Computed values

Compound	Case	Method	Remark	Result
neutral Ti atom interacting with a neutral Ba atom in vacuum	lowest-energy state found, with respect to the isolated atoms	scalar-relativistic LDA	not checked against measurements	pair potential V(r) at r = 0.3 Å 7754.8 eV; pair potential V(r) at r = 0.35 Å 5240.6 eV; pair potential V(r) at r = 0.4 Å 3695.0 eV; pair potential V(r) at r = 0.45 Å 2685.0 eV; pair potential V(r) at r = 0.5 Å 1958.7 eV; pair potential V(r) at r = 0.6 Å 1068.1 eV
an isolated pair of neutral Br and Au atoms	lowest electronic state found, relative to the separate atoms	scalar-relativistic ωB97M-V	not checked against measurements	pair potential V(r) at r = 0.35 Å 9448.9 eV; pair potential V(r) at r = 0.4 Å 6513.1 eV; pair potential V(r) at r = 0.45 Å 4594.9 eV; pair potential V(r) at r = 0.5 Å 3268.8 eV; pair potential V(r) at r = 0.6 Å 1731.9 eV; pair potential V(r) at r = 0.7 Å 994.7 eV
neutral Ga atom interacting with a neutral Pt atom in vacuum	lowest-energy state found, with respect to the isolated atoms	scalar-relativistic LDA	not checked against measurements	pair potential V(r) at r = 0.35 Å 8350.8 eV; pair potential V(r) at r = 0.4 Å 5694.4 eV; pair potential V(r) at r = 0.45 Å 4013.6 eV; pair potential V(r) at r = 0.5 Å 2880.0 eV; pair potential V(r) at r = 0.6 Å 1506.1 eV; pair potential V(r) at r = 0.7 Å 828.3 eV
neutral N atom interacting with a neutral Mo atom in vacuum	lowest-energy state found, with respect to the isolated atoms	scalar-relativistic r²SCAN	not checked against measurements	pair potential V(r) at r = 0.15 Å 9687.2 eV; pair potential V(r) at r = 0.2 Å 5701.8 eV; pair potential V(r) at r = 0.25 Å 3624.8 eV; pair potential V(r) at r = 0.3 Å 2381.4 eV; pair potential V(r) at r = 0.35 Å 1618.0 eV; pair potential V(r) at r = 0.4 Å 1136.8 eV
neutral Kr atom interacting with a neutral Pt atom in vacuum	lowest-energy state found, with respect to the isolated atoms	scalar-relativistic r²SCAN	not checked against measurements	pair potential V(r) at r = 0.35 Å 9567.5 eV; pair potential V(r) at r = 0.4 Å 6591.0 eV; pair potential V(r) at r = 0.45 Å 4646.5 eV; pair potential V(r) at r = 0.5 Å 3302.3 eV; pair potential V(r) at r = 0.6 Å 1749.6 eV; pair potential V(r) at r = 0.7 Å 1005.4 eV
neutral O atom interacting with a neutral Zr atom in vacuum	lowest-energy state found, with respect to the isolated atoms	scalar-relativistic ωB97M-V	not checked against measurements	pair potential V(r) at r = 1 Å 36.12 eV; pair potential V(r) at r = 1.1 Å 17.93 eV; pair potential V(r) at r = 1.2 Å 7.013 eV; pair potential V(r) at r = 1.3 Å 0.146 eV; pair potential V(r) at r = 1.4 Å -3.987 eV; pair potential V(r) at r = 1.5 Å -6.329 eV
neutral In atom interacting with a neutral Tl atom in vacuum	lowest-energy state found, with respect to the isolated atoms	scalar-relativistic ωB97M-V	not checked against measurements; lacks spin-orbit coupling, which matters here	pair potential V(r) at r = 1.2 Å 145.3 eV; pair potential V(r) at r = 1.3 Å 94.58 eV; pair potential V(r) at r = 1.4 Å 61.48 eV; pair potential V(r) at r = 1.5 Å 40.08 eV; pair potential V(r) at r = 1.6 Å 26.13 eV; pair potential V(r) at r = 1.8 Å 10.90 eV
neutral Sr atom interacting with a neutral Sn atom in vacuum	lowest-energy state found, with respect to the isolated atoms	scalar-relativistic Hartree-Fock	not checked against measurements	pair potential V(r) at r = 0.7 Å 970.0 eV; pair potential V(r) at r = 0.8 Å 587.4 eV; pair potential V(r) at r = 0.9 Å 364.7 eV; pair potential V(r) at r = 1 Å 236.3 eV; pair potential V(r) at r = 1.1 Å 158.9 eV; pair potential V(r) at r = 1.2 Å 109.7 eV